Computed values

Calculations on Sc4HfN5 (C2/m) with r²SCAN yield a shear modulus G of 178 GPa and a Young's modulus E of 423 GPa. With r2SCAN+rVV10, we obtain for MgIn2GeN4 (Pmn21) a shear modulus G of 70 GPa and a Young's modulus E of 183 GPa. With r²SCAN, we obtain for tetragonal WSi2 a shear modulus G of 208 GPa and a Young's modulus E of 482 GPa. Experiment gives it a shear modulus of 204 GPa and a Young's modulus of 467.9 GPa. Calculations on hexagonal Mn3Sn (P63/mmc) with r²SCAN yield a shear modulus G of 48 GPa and a Young's modulus E of 120 GPa. With r²SCAN, we obtain for LiIrSn4 (I4/mcm) a shear modulus G of 56 GPa and a Young's modulus E of 136 GPa. Calculations on CsCl-type IrGa (Pm-3m) with r²SCAN yield a shear modulus G of 69 GPa and a Young's modulus E of 190 GPa. With r2SCAN+rVV10, we obtain for Y4CuTe3 (Cmmm) a shear modulus G of 30 GPa and a Young's modulus E of 78 GPa. Calculations on Sc2CuSi2 (C2/m) with r²SCAN yield a shear modulus G of 75 GPa and a Young's modulus E of 184 GPa. With r2SCAN+rVV10, we obtain for β-HfMo2O8 (C2/c) a shear modulus G of 51 GPa and a Young's modulus E of 132 GPa. Calculations on TaCuGe2 (P4/nmm) with r2SCAN+rVV10 yield a shear modulus G of 85 GPa and a Young's modulus E of 218 GPa. With r²SCAN, we obtain for Mn3Co4Ga (R-3m) a shear modulus G of 107 GPa and a Young's modulus E of 267 GPa. Calculations on LuGa(BO3)2 (R-3) with r²SCAN yield a shear modulus G of 88 GPa and a Young's modulus E of 228 GPa. Calculations on Li2CoAlO4 (C2/m) with r2SCAN+rVV10 yield a shear modulus G of 113 GPa and a Young's modulus E of 275 GPa. With r²SCAN, we obtain for NaBa16Cu31O32 (C2/m) a shear modulus G of 22 GPa and a Young's modulus E of 61 GPa. With r²SCAN, we obtain for ordered Ta2.5Nb2.5Mo (C2/m) a shear modulus G of 40 GPa and a Young's modulus E of 112 GPa. Calculations on Na3MoCl6 (P-31c) with r2SCAN+rVV10 yield a shear modulus G of 9 GPa and a Young's modulus E of 25 GPa. Calculations on Zr2Zn3Ga (Fmmm) with r²SCAN yield a shear modulus G of 83 GPa and a Young's modulus E of 201 GPa. With r²SCAN, we obtain for SmYFe6 (R3m) a shear modulus G of 39 GPa and a Young's modulus E of 103 GPa. Calculations on Ag8Cd4CoSn3Se12S4 (Cm) with r2SCAN+rVV10 yield a shear modulus G of 11 GPa and a Young's modulus E of 32 GPa. Calculations on Na2Zn2Si2O7 (Ama2) with r²SCAN yield a shear modulus G of 41 GPa and a Young's modulus E of 103 GPa. Calculations on Ti6BN3 (P21/m) with r²SCAN yield a shear modulus G of 115 GPa and a Young's modulus E of 293 GPa. With r2SCAN+rVV10, we obtain for Ba3SiI2 (Fddd) a shear modulus G of 13 GPa and a Young's modulus E of 32 GPa. Calculations on Na2CaSi4 (R-3m) with r²SCAN yield a shear modulus G of 18 GPa and a Young's modulus E of 45 GPa. Calculations on RbLiCdO2 (C2/m) with r²SCAN yield a shear modulus G of 14 GPa and a Young's modulus E of 38 GPa. With r²SCAN, we obtain for MgNb3O8 (Cm) a shear modulus G of 50 GPa and a Young's modulus E of 134 GPa. With r2SCAN+rVV10, we obtain for KGaTe2 (I4/mcm) a shear modulus G of 15 GPa and a Young's modulus E of 38 GPa. Calculations on Ba3Mo2O9 (R-3c) with r²SCAN yield a shear modulus G of 27 GPa and a Young's modulus E of 73 GPa. Calculations on NbSn (P213) with r²SCAN yield a shear modulus G of 46 GPa and a Young's modulus E of 125 GPa. Calculations on FeIn3Al8Sb12 (P1) with r2SCAN+rVV10 yield a shear modulus G of 27 GPa and a Young's modulus E of 68 GPa. With r²SCAN, we obtain for CaV2O6 (Pnma) a shear modulus G of 51 GPa and a Young's modulus E of 131 GPa. With r²SCAN, we obtain for Pd3Cu3Ga2 (Pmmm) a shear modulus G of 59 GPa and a Young's modulus E of 158 GPa. Calculations on InGeSe3 (R-3) with r2SCAN+rVV10 yield a shear modulus G of 18 GPa and a Young's modulus E of 46 GPa.